First-principles data

Compound  Symmetry  Functional  Remark  Enthalpy of mixing ΔH_mix from the Cmcm end members Hf3N2O3 and Ge3N2O3 [meV atom⁻¹]
Hf2GeN2O3  Cmc21, #36  DFT-PBE  doubtful: it includes the strain energy of another functional's geometry  57.98
Hf3Ge3N4O6  Amm2, #38  MACE-MPA-0+D3(BJ) (machine-learned potential)  doubtful: the cell and its end members may not have kept one structure  135.6
HfGe5N4O6  Cm, #8  DFT-PBEsol  doubtful: the cell and its end members may not have kept one structure  64.61